First-principles data

[DFT (PBEsol)] cubic Mn6Zr2B (space group Fm-3m), up-up-down magnetic order: maximum spin magnetic moment on a single atom = 1.676 Bohr magnetons, energy relative to the ferromagnetically initialized state = 62.55 meV per Mn atom, DOS within ~0.2 eV of EF = 1.393 states/eV per atom, spin polarization P close to the Fermi level = -15.70 %
[vdW-DF] C4H12Cl2CoN20 (space group P4nc), at 4 GPa: maximum spin magnetic moment on a single atom = 0.873 Bohr magnetons
[hybrid DFT (HSE06)] orthorhombic FeSr2O3H (space group Immm): maximum spin magnetic moment on a single atom = 3.979 Bohr magnetons
[rVV10+SOC] α-O (space group C2/m), -4.5% (100) biaxial strain: maximum spin magnetic moment on a single atom = 0.809 Bohr magnetons, maximum magnitude of the site-projected orbital moment = 0.001 Bohr magnetons
[rVV10] C16H28CuN2O2 (space group C2/c): maximum spin magnetic moment on a single atom = 0.538 Bohr magnetons
[hybrid DFT (HSE06)] trigonal ZrVS2Se2 (space group P-3m1), under an applied pressure of 2 GPa: maximum spin magnetic moment on a single atom = 1.359 Bohr magnetons
[DFT (PBEsol)] rhombohedral MnBaS2O8 (space group R-3): maximum spin magnetic moment on a single atom = 4.523 Bohr magnetons
[HLE16] monoclinic CuGeF4 (space group C2/c): maximum spin magnetic moment on a single atom = 0.556 Bohr magnetons